an isolated pair of neutral Te atoms (lowest electronic state found, spin-unrestricted) was studied in scalar-relativistic LDA (remark: unlike r2SCAN's), where its net number of unpaired spins at a separation of 0.7 Å equals 2.

Within scalar-relativistic r2SCAN, an isolated pair of neutral Ca atoms (lowest electronic state found, spin-unrestricted) is found to have a net number of unpaired spins at a separation of 0.2 Å of 2, a net number of unpaired spins at a separation of 0.25 Å of 2, a net number of unpaired spins at a separation of 0.3 Å of 0.00, a net number of unpaired spins at a separation of 0.35 Å of 2, a net number of unpaired spins at a separation of 0.4 Å of 2 and a net number of unpaired spins at a separation of 0.45 Å of 2.